{"formula": "Mg3Sn2ZnO6", "sg": "Pm", "xc": "hybrid DFT (HSE06)", "computed smallest direct gap [eV]": 2.881}
{"formula": "CsScS2", "sg": "P-3m1", "xc": "DFT (LDA)", "computed smallest direct gap [eV]": 1.684}
{"formula": "Cd7S2Se2Te3", "sg": "R3m", "case": "in the unit cell of Hg7S2Se2Te3", "xc": "hybrid DFT (HSE06)", "computed smallest direct gap [eV]": 0.833}
{"formula": "Sr3Ti2HfO9", "sg": "P-3m1", "xc": "HISS", "computed smallest direct gap [eV]": 4.823}
{"formula": "CuAlSSe", "sg": "I2_12_12_1", "xc": "DD-r²SCANH", "computed smallest direct gap [eV]": 2.924}
{"formula": "Cu2SbAsS8", "sg": "C2", "xc": "DFT (LDA)", "computed smallest direct gap [eV]": 0.550}
{"formula": "CsRb5Au2Br4", "sg": "C2/m", "case": "(001)-plane biaxial strain: -0.5%", "xc": "hybrid DFT (HSE06)", "computed smallest direct gap [eV]": 3.759}
{"formula": "K2CdGeSe4", "sg": "I-42m", "xc": "DFT (r2SCAN)", "computed smallest direct gap [eV]": 2.252}
{"formula": "Ba2Sn3O8", "sg": "C2/m", "case": "(001)-plane biaxial strain: -1.5%", "xc": "HISS", "computed smallest direct gap [eV]": 5.547, "energy relative to the unstrained cell [meV/atom]": 3.397, "mean in-plane stress, positive in tension [GPa]": -2.319}
{"formula": "MgCa2F6", "sg": "P-31m", "case": "-3% strain applied along the [0001] axis", "xc": "GLLB-SC", "remark": "doubtful: the differences between the cells may be largely numerical noise or rounding", "computed smallest direct gap [eV]": 12.48}
{"formula": "Zn2SbBr", "sg": "P-4m2", "xc": "DFT (PBEsol)", "computed smallest direct gap [eV]": 0.825}
{"formula": "GaAl4P5", "sg": "R3m", "case": "on the lattice of GaAl4As5", "xc": "DFT (PBEsol)", "computed smallest direct gap [eV]": 1.544}
{"formula": "La2Ga2AlAs5", "sg": "I-4m2", "case": "in the unit cell of In2Ga2AlAs5", "xc": "hybrid DFT (HSE06)", "computed smallest direct gap [eV]": 0.726}
{"formula": "InCdF3", "sg": "Pm-3m", "case": "on the lattice of InZnF3", "xc": "evGW@r²SCAN", "computed smallest direct gap [eV]": 5.662}
{"formula": "Zr2CN4", "sg": "P-3m1", "xc": "DFT (LDA)", "computed smallest direct gap [eV]": 2.242}
{"formula": "KHg2AlS4", "sg": "I222", "xc": "hybrid DFT (HSE06)", "computed smallest direct gap [eV]": 3.023}